## Y6AlGaSe4 (C2/m)
LAK results
density of states N(E) averaged over approximately EF ± 0.4 eV: 0.226 states/eV per atom

## Nb3Cu2 (I4/mmm)
r²SCAN results
density of states N(E) averaged over approximately EF ± 0.4 eV: 0.568 states/eV per atom